Simulation summary

Calculations on the (100) surface of LaZn3Si (I4mm) (4.2 Å film) with r2SCAN yield a density of states within about 0.2 eV of the Fermi energy of 0.585 states/eV per atom.
Calculations on the Sb$_{Te}$ defect (next to 3 Ba, 2 Ca and 1 Sr) in monoclinic barium strontium calcium telluride Ba$_{2}$SrCaTe$_{4}$ (P2/m) (1 out of 16) with PBEsol (remark: doubtful: the moment doesn't fit the electron count, so bands are partly filled on this k-mesh) yield a total spin magnetic moment of the cell of 0.834 μB and a max. atomic spin moment m$_{s}$ of 0.356 μB.
With PBEsol, we obtain for tetragonal In$_{3}$NSb$_{2}$ (I-4m2) a density of states within about 0.4 eV of the Fermi energy of 0.293 states/eV per atom.
With r2SCAN, we obtain for a slab model of the (010) surface of Ta-W-Mo compound TaWMo$_{2}$ (≈9-Å-thick layer with the outermost Mo substituted by Nb, indices in the ordered crystal's lattice basis) a density of states within about 0.2 eV of the Fermi energy of 0.685 states/eV per atom.
Calculations on the (11-20) surface of SrAuAs (P-6m2) (6.6 Å film) with r2SCAN yield a surface energy of 0.81 J/m².
Calculations on a (11-20) film of TiSe (about 8 Å thick) with PBEsol yield a unit-cell edge length a of 5.815 Å, a unit cell dimension b of 6.755 Å, an avg. NN distance r$_{NN}$ of 2.488 Å and a thickness excluding van der Waals radii of 7.078 Å.
Calculations on rhombohedral sodium lithium manganese chloride NaLiMn$_{2}$Cl$_{6}$ (R3) with SCAN yield a computed bandgap of 3.29 eV.
With HSE06, we obtain for orthorhombic Pt$_{2}$GeBi(010) surface (Pbcm) (10.9-Å-thick slab) a work function Φ of 4.35 eV.
With PET-MAD-S 1.6 (machine-learned potential), we obtain for the neutral V$_{Ba}$ defect in tetragonal Ba-Sr-Pd-Sn compound Ba$_{2}$SrPd$_{4}$Sn$_{3}$ (P-4m2) (30-atom host supercell, chemical potentials taken from the elemental phases) a formation energy E$_{f}$ of 3.08 eV.
Calculations on the neutral H$_{i}$ defect in rhombohedral tantalum molybdenum sulfide TaMoS$_{4}$ (R3m) (24 atoms/cell) with MS0 yield a density of states within about 0.4 eV of the Fermi energy of 0.235 states/eV per atom.
Calculations on orthorhombic Mg-La compound MgLa$_{2}$(001) surface (Cmcm) (11.4-Å-thick slab) with PBEsol (remark: doubtful: the cells may differ in a second way, such as a distortion that only some of them made, so their differences needn't come from the stated change) yield a density of states within about 0.2 eV of the Fermi energy of 1.191 states/eV per atom.
With rev-vdW-DF2, we obtain for an isolated sheet of tellurobismuthite (Bi$_{2}$Te$_{3}$) (N = 3 layers) an electron effective mass m* of 0.08 m₀.
Calculations on tetragonal Mg-Sc-Pd-Pt compound Mg$_{2}$Sc$_{2}$Pd$_{5}$Pt$_{7}$ (I-42m) with MS1 (remark: doubtful: it includes the strain energy of another functional's geometry) yield a ΔH$_{mix}$ relative to MgScPd$_{6}$ (P4/mmm) and MgScPt$_{6}$ (P4/mmm) of -3.749 meV atom⁻¹.
Calculations on the Sn$_{Nb}$ defect (site 1 of 4) in orthorhombic Nb-W-Ir compound Nb$_{6}$WIr (Amm2) (1 out of 24) with HSE06 yield a density of states within about 0.4 eV of the Fermi energy of 0.502 states/eV per atom.
Calculations on the P$_{N}$ defect (site 1 of 2) in orthorhombic CaSiN$_{2}$ (Pna2$_{1}$) (1 out of 16) with PBEsol yield an energy of substitution of 2.42 eV.
Calculations on trigonal HfP$_{2}$O$_{6}$ClF (P3m1) with r²SCAN+D3(BJ) (remark: doubtful: the cell and its end members may not have kept one structure) yield a ΔH$_{mix}$ relative to HfP$_{2}$O$_{6}$F$_{2}$ (P-3m1) and HfP$_{2}$O$_{6}$Cl$_{2}$ (P-3m1) of -2.825 meV atom⁻¹.
With r²SCAN+D3(BJ), we obtain for the neutral V$_{H}$ defect (site 1 of 2) in monoclinic CaP$_{2}$O$_{4}$H$_{4}$ (C2/c) (66-atom host supercell, chemical potentials taken from the elemental phases) a formation energy E$_{f}$ of 1.57 eV.
Calculations on BaPb3Cu4Te8 (I4mm) with r2SCAN yield a computed bandgap of 0.00 eV.
With SevenNet-l3i5 (machine-learned potential), we obtain for the (001) surface of SrNiGe2 (Cmcm) (4.2 Å film) a surface energy of 0.66 J/m².
Calculations on monoclinic In$_{2}$SnBr$_{2}$I$_{2}$ (C2/m) with PBEsol yield an E$_{f}$ of -0.70 eV per atom.
With HSE06, we obtain for orthorhombic LaCo$_{2}$AsN (Cmcm) a net spin moment of 0.85 μB/atom.
With HSE06, we obtain for tetragonal Ti-Co-Cu compound Ti$_{4}$Co$_{5}$Cu (P4/mmm) a density of states within about 0.2 eV of the Fermi energy of 0.548 states/eV per atom.
With LDA, we obtain for the (001) surface of USb (Fm-3m) (9.1 Å film) a work function Φ of 3.84 eV.
Calculations on monoclinic InAl$_{3}$P$_{2}$As$_{2}$(010) surface (Cm) (4.0-Å-thick slab) with r²SCAN+D3(BJ) yield a surface energy of 0.81 J/m².